Relaxed structures from a DFT study of a free-standing 0.57 nm thick (001) film of TaP (I41md); 4 atomic layers, unlike faces with the top one Ta-terminated, with 9 O atoms/nm² adsorbed in an ordered layer on the top face

They can include metastable forms, forms that only their symmetry keeps from distorting, and reference structures, such as a clean host or a free molecule. Many lattices were held, and may come from another functional.

A film (1 O, 2 P and 2 Ta atoms), relaxed in PBEsol:
5
Lattice="3.3248 0 0 0 3.3248 0 0 0 18.8" pbc="T T F"
P 0.023 1.672 7.534
Ta 1.686 0.01 8.39
P 1.684 1.672 10.358
Ta 0.019 0.008 11.339
O 3.323 3.317 13.068

A film (1 O, 2 P and 2 Ta atoms), relaxed in PBEsol:
5
Lattice="3.3248 0 0 0 3.3248 0 0 0 18.8" pbc="T T F"
P 0.128 1.668 7.362
Ta 1.79 0.006 8.3
P 1.79 1.668 10.19
Ta 0.128 0.006 11.392
O 0.129 1.668 12.469

A film (1 O, 2 P and 2 Ta atoms), relaxed in PBEsol:
5
Lattice="3.3248 0 0 0 3.3248 0 0 0 18.8" pbc="T T F"
P 0.022 1.671 7.498
Ta 1.684 0.002 8.363
P 1.679 1.666 10.324
Ta 0.016 0.085 11.359
O 0.011 0.759 12.971

A film (1 O, 2 P and 2 Ta atoms), relaxed in PBEsol:
5
Lattice="3.3248 0 0 0 3.3248 0 0 0 18.8" pbc="T T F"
P 0.019 1.67 7.428
Ta 1.681 0.007 8.395
P 1.681 1.67 10.219
Ta 0.019 0.007 11.371
O 1.681 0.007 12.432

A film (1 O, 2 P and 2 Ta atoms), relaxed in r2SCAN:
5
Lattice="3.3248 0 0 0 3.3248 0 0 0 18.8" pbc="T T F"
P 0.019 1.67 7.386
Ta 1.681 0.007 8.383
P 1.681 1.67 10.22
Ta 0.019 0.007 11.397
O 1.681 0.007 12.46
